First-principles data

Formula; Case; Functional; Remark; Result
hydroxyl-covered monoclinic HfO2(001) with a bridging OH density of 7.6 × 10¹⁴ cm⁻²; C atom (bonded to O and 2 C) of intact adsorbed hexafluoroacetylacetone (enol), adsorption density 0.95 nm⁻²; r2SCAN+rVV10; at best metastable, as a reacted form is lower; "bond length C-O 1.31 Å; shortest bond length C-C 1.35 Å; longest bond length C-C 1.53 Å; height above the adsorbate-free surface's top heavy atom 1.8 Å"
adsorbate-free Ti (0001) facet; "C atom (in C6H5CoO; bonded to O and Co, and to 3 Ti of the surface) of the adsorbed product of the step CoCp(CO)2 → Co(C5H5)(CO)* + CO*, adsorption density 0.84 nm⁻²"; r2SCAN+rVV10; the product may have lower forms; "bond length C-O 1.40 Å; bond length C-Co 1.88 Å; shortest bond length C-Ti (to the surface) 2.05 Å; longest bond length C-Ti (to the surface) 2.14 Å; height above the adsorbate-free surface's top heavy atom 1.2 Å"